Calculated properties

| Compound | Space group | System | Functional | Remark | Result |
|---|---|---|---|---|---|
| aqueous Zr-O scission with OH⁻ as the etching species (Zr(OH)$_3$-OZr(OH)$_3$ cluster for ZrO$_2$) | - | 6 more waters included explicitly, 1 mol dm⁻³ etchant, proceeds by hydrolysis | PBE0-D3(BJ)/SMD//B3LYP-D4 | this method missed its lab check; the metal has fewer neighbors than in many solids, so may react far more easily than its film; the metal may hold too few waters; ωB97M-V's barriers on metals are below measured ones; forms with a further bridge, which can be much lower, were left out | Gibbs free energy barrier at 25 °C (largest rise from the reactants or any preceding minimum) 37.3 kJ/mol; log₁₀(k$_{TST}$/s⁻¹) per bond (25 °C, [etchant] = 1 M) 6.3 |
| intermediate in the aqueous cleavage of the Ge-Ge bond of Ge(GeH3)3-GeH3 (a cluster model of germanium) by water (helped by NH3) | - | 3 further explicit waters, etchant at 1 mol/L, direct path with no adduct; at this point: with the bond broken and a new group on the center | ωB97M-V/SMD//B3LYP-D4 | - | q$_{IAO}$(central Ge) 0.42 e; net atomic charge of the leaving Ge from IAO population analysis -0.40 e; Ge–O Wiberg index for the newly created bond 0.70 |
| HCOOH(ads) → COOH(ads) + H(ads) on Ru(10$\bar{1}$5) with 1.2 nm⁻² of preadsorbed 2,3-dimethylbutadiene | - | 1.69 nm² cell, dmbd: 2,3-dimethylbutadiene | RPBE//rev-vdW-DF2 | any barrier to entering the layer is left out | energy of the activated complex relative to the reactant in the gas phase -0.10 eV |
| amorphous CaMgSi2O6 | - | one H2O molecule, at one cell's lowest site, centred 2.16 Å from the nearest atom of the undisturbed glass, closest contact H to O 1.51 Å | r²SCAN on r²SCAN+rVV10 geometries | not checked against measurements; a learned potential made the glass; bonds of the glass change; for the intact gas, which may also react with the glass | dissolution energy (referenced to the free gas, negative if favorable) -0.83 eV |
| first transition state in the aqueous cleavage of the Si-C bond of SiF3-CH2OH (a cluster model of a low-k film, as made or after a plasma) by water | - | 3 further explicit waters, in pure water, associative path; at this point: Si-O forms and H transfer | B3LYP-D4/C-PCM | - | Si–C distance to the leaving group 1.874 Å; imaginary-mode frequency ν$_i$ (magnitude) 144 1/cm; incipient Si–O bond length 2.314 Å; attack angle relative to the bond to the leaving group 176 deg |
| bare GaN(10-10) | - | surface N atom (bonded to 3 Ga, and to Al of the adsorbate; level with the adsorbate-free surface's top heavy atom; one of 2 alike) beside intact adsorbed AlCl3, coverage 1.01 per nm² | r²SCAN ΔSCF on r²SCAN+rVV10 geometries | its lab check passed, but had no case like this; at best metastable, as a reacted form is lower | N 1s core ionization energy (relative to the vacuum level of the surface with no adsorbate, calibrated using one experimental peak) 401.79 eV; N 1s core-level shift with respect to the substrate line 0.00 eV; N 1s BE shift from the substrate line (initial-state part only) -0.14 eV; final-state term of ΔE$_B$(N 1s) relative to the substrate peak 0.14 eV |
| the reaction Mo(C6H6)2* → Mo(cyclo[CCHCHCHCHCH])(C6H6)* + H* on Mo(321) precovered with 6.6 CO per nm² | - | 1.67 nm² cell | harmonic transition-state theory on RPBE//rev-vdW-DF2 | may be too fast, as any rise to the separated fragments isn't counted | log10 of the probability of reaction per impinging gas molecule at 300 °C, provided the layer does not block it -12.2 |
| (Li, Zr) co-doped layered hexagonal GaN with 12.5% Li and 25% Zr on the cation sites, layers held flat | - | relaxed lattice parameters and positions (zero stress), one Ga$_{30}$Zr$_{12}$Li$_6$N$_{48}$ SQS, no configurational averaging | r²SCAN+rVV10 | - | ECN(N) 4.0; mean bond length around N 2.027 Å |
| a single Pd adatom on monolayer 1T-PtSe2 | - | unreacted with the surface | DFT-PBEsol | the same calculation in r2SCAN+rVV10 missed its lab check | energy gain on adsorption of an isolated atom, E(slab) + E(free atom) − E(adatom/slab) 2.84 eV |
| zinc-blende GaAs | - | Te–Cu defect pair (Te$_{\mathrm{As}}$–Cu$_{\mathrm{Ga}}$), charge -1, atom: Te with 1 Cu at 2.56 Å and 3 Ga at 2.64 Å, part of the defect | HSE06 ΔSCF on r²SCAN geometries | such values missed their lab check, which had only other elements; one k-point can split like atoms by about 0.3 eV | Te 3d BE shift referenced to the tellurium-on-arsenic defect with charge +1 -0.78 eV |
| isolated Pb atom on pristine W$_2$N(001) (tetragonal, prototype β-Mo$_2$N) | - | - | transition-state theory on rev-vdW-DF2 | the same calculation in r2SCAN+rVV10 missed its lab check on barriers; the surface is metastable, as it has a lower form | hopping rate per path in the easiest direction at 25 °C 7.6e-05 s⁻¹; hopping rate per path in the easiest direction at 100 °C 0.16 s⁻¹; hopping rate per path in the easiest direction at 250 °C 940 s⁻¹; hopping rate per path in the easiest direction at 400 °C 120000 s⁻¹ |
| alpha-Al2O3 | R-3c | Ca on Al's site next to interstitial Cu, charge +1, spin 1/2, about C1 symmetry, nucleus: Cu with 6 O at 1.86 to 2.03 Å and 2 Al at 2.23 to 2.27 Å, part of the defect and with the most spin | PBEsol on HSE06 geometries | - | Voronoi atomic spin population ρ 0.563 electrons |
| amorphous Al2O3 on amorphous InGaZnO4 | - | Ga atom (bonded to 5 O at 1.85 to 2.03 Å; 3.6 Å from the defect's centre; 2.3 Å into the amorphous InGaZnO4 from the interface) at Sn on Ga's site with added H (charge +2; 1.1 Å into the amorphous InGaZnO4 from the interface) in a stack | r²SCAN ΔSCF on HSE06 geometries | atoms' shifts narrowly missed their lab check; one small model of the interface; includes a wider rearrangement of the stack | ΔBE(Ga 2p) vs. the interior mean of defect-free amorphous InGaZnO$_4$ 0.27 eV |
| amorphous InGaO_x (In/Ga = 1/5) | - | O atom (bonded to 3 Ga; 2.68 Å from the defect) at interstitial H (charge -1; as H on metal; nearest metals Ga at 1.5 Å, In at 2.2 Å, Ga at 2.7 Å, Ga at 3.1 Å and Ga at 3.2 Å) | DFT-r2SCAN | not checked against measurements; a learned potential made the glass; usually not the lowest form at this charge; without the cell's charged background, about 0.2 eV higher per unit of positive charge; with the core hole its sign may differ | O 1s binding energy shift without final-state effects, relative to the O average in the defect-free film 0.17 eV; defect-induced initial-state shift in the O 1s binding energy of the same atom -0.07 eV |
| Al,Ti-codoped polar orthorhombic (Pca2_1) Hf$_{0.5}$Zr$_{0.5}$O$_2$ with Al on 6.25% and Ti on 3.12% of the cation sites and compensating vacancies on 1.56% of the O sites | - | no applied stress, random alloy modelled by one Zr$_{15}$Hf$_{14}$Al$_2$TiO$_{63}$ SQS, single-domain, axis convention: 1 the longest axis, 3 parallel to P on the fluorite-referenced branch | DFT-PBEsol | not checked against measurements; uncertain, as one strain is very soft | piezo coefficient d33 -1.8 pm/V; piezo coefficient d31 -3.9 pm/V; piezo coefficient d32 -2.4 pm/V; piezo coefficient d15 -4.4 pm/V; piezo coefficient d24 15.1 pm/V |
| amorphous GaZnO_x (Ga/Zn = 5/1) | - | O atom (bonded to 2 Ga and 1 Zn; 3.90 Å from the defect) at an O vacancy holding two H (charge +2; as one H on metal and a hydroxyl; the missing O was bonded to 2 Ga and 1 Zn; nearest metals Ga at 1.8 Å, Ga at 2.1 Å, Zn at 2.5 Å, Ga at 2.9 Å and Ga at 3.1 Å) | HSE06 on r²SCAN geometries | such values missed their lab check; a learned potential made the glass | ¹⁷O quadrupolar coupling constant C_Q 5.58 MHz |
| monoclinic Ga$_2$O$_3$ | - | Na atom occupying a Ga lattice site, gallium site having 6 oxygen neighbours, mean distance 2.00 Å, excess of spin-up over spin-down worth 2 μB at charge +2 and 1 μB at charge +1 | DD-r²SCAN | the host also self-traps holes; from an extrapolated curve; such barriers missed their lab check, and real ones can be far lower | classical hole capture barrier at charge +1 from the configuration coordinate diagram 0.00 eV |
| niobium arsenide NbAs | I4$_1$md, tetragonal | suspended (001)-oriented film, 2.95 nm in thickness,, 20 atomic planes, different top and bottom terminations (top: Nb), ordered array of 8.3 F adatoms per nm² on the upper surface, at 300 K, current flow in the poorer-conducting in-plane ⟨100⟩ direction | DFT-r2SCAN | not checked against measurements | Sharvin conductance per width G$_{Sh}$/W at a Fermi-level offset of -0.2 eV 9.29 G₀/nm; Sharvin conductance per width G$_{Sh}$/W at a Fermi-level offset of -0.1 eV 7.17 G₀/nm; Sharvin conductance per width G$_{Sh}$/W at a Fermi-level offset of +0.1 eV 4.28 G₀/nm; Sharvin conductance per width G$_{Sh}$/W at a Fermi-level offset of +0.2 eV 4.57 G₀/nm |
| the gas-phase ligand exchange CoCl2 + SiH2Cl2 → CoHCl + SiHCl3 | - | - | ωB97M-V//ωB97X-D3(BJ) | not checked against measurements; the saddle lies below the separated products | quartet-path enthalpy barrier at 298 K measured from the separated reactants 51.7 kJ/mol |
| single Ag adatom on bare CoSi2(111), ending in a Si-Co-Si trilayer | - | - | rev-vdW-DF2 | the same calculation in r2SCAN+rVV10 missed its lab check on barriers | surface migration energy by the hopping mechanism, easiest direction 0.395 eV |
| MnCl$_2$ (10$\bar{1}$4) surface | - | reaction Mn* + 2 Cl* + 2 SMe2(g) → Mn vacancy + MnCl2(SMe2)2(g) at a top Mn atom (originally bonded to 5 Cl), surface unit cell of 1.58 nm² | ωB97M-V//r²SCAN+rVV10 | not checked against measurements | ΔE$_{overall}$ per atom removed 1.25 eV |
| W(110) clean surface | - | reaction NMe2* → MeN=CH2* + H* (ligand's decomposition on a metal; following HNMe2 → NMe2* + H), surface cell area 1.13 nm² | rev-vdW-DF2//r²SCAN+rVV10 | not checked against measurements | reaction energy -0.81 eV; reaction energy into the product at the optimal site identified -0.91 eV |
| β-Si3N4(0001) with 6.0 NH2 and 6.0 NH per nm² | - | band of the antisymmetric N-H stretch of NH2 bonded to Si (one mode per cell) at the reacting site after the step N-H* + Hf(NMe2)4 → N-Hf(NMe2)3* + HNMe2, 1.5 nm² cell | DFT-PBEsol | such values missed their lab check in r2SCAN+rVV10; the product may have lower forms | band position (harmonic approximation) 3485 1/cm |
| non-crystalline In–Ga–Zn oxide with [In]:[Ga]:[Zn] = 1:4:1 | - | O atom (bonded to 2 Ga and 1 Zn; 2.65 Å from the defect) at an O vacancy holding one H (charge -1; as H on metal; the missing O was bonded to 1 In, 2 Ga and 1 Zn; nearest metals Ga at 1.7 Å, Zn at 2.1 Å, In at 2.3 Å, Ga at 2.6 Å and Ga at 3.4 Å) | LAK on r²SCAN geometries | such values missed their lab check; a learned potential made the glass; metals trap two of the electrons, and in HSE06 such forms are almost never as stable as charge +1; includes a lasting rearrangement of the glass | ¹⁷O quadrupolar coupling constant C_Q 4.44 MHz |